Simulation summary

[HSE06] H interstitial near where Si3N4 meets the (1-100) face of GaN, 3.4 Å inside a-Si3N4 from interface 2, coordinated by 1 N (q = +1) or 1 Si (q = -1) (remark: one site in one model; a metastable level; the H stays a proton, with its electrons on the stack's own atoms; this method missed its lab check; includes rebonding): Franck–Condon (vertical) charge transition level, -1 → 0, above the GaN valence band edge = 1.11 eV, E_relax after vertical transition (-1 → 0) = 1.65 eV, ΔQ = (Σ m_i ΔR_i²)^½ between charge states 0 and -1 = 2.3 amu^½ Å
[HSE06] H interstitial near where pseudomorphic Al0.5Ga0.5N meets the (0001) face of GaN, 6.3 Å into Al0.5Ga0.5N from interface 1, Ga-face (0001) GaN against Al0.5Ga0.5N, bonded to 1 Ga + 1 N at charge +1 and to 1 Al + 2 Ga at charge -1 (remark: one site in one model; one charge is only metastable; the H stays a proton, with its electrons on the stack's own atoms; its depth differs with its charge; this method missed its lab check; includes rebonding): Franck–Condon (vertical) charge transition level, 0 → +1, above the GaN valence band edge = 2.48 eV, E_relax after vertical transition (0 → +1) = 1.30 eV, ΔQ = (Σ m_i ΔR_i²)^½ between charge states +1 and 0 = 8.9 amu^½ Å